Simulation summary

| crystal | symmetry | functional | remark | energy of mixing from Cu4Zn2Sn2SeS3Te4 and Cu4Zn2Ge2SeS3Te4 in the Cm structure [meV/atom] |
|---|---|---|---|---|
| SnZn2Cu4GeSeS3Te4 | Cm, #8 | HSE06 | doubtful: it includes the strain energy of another functional's geometry | 5.178 |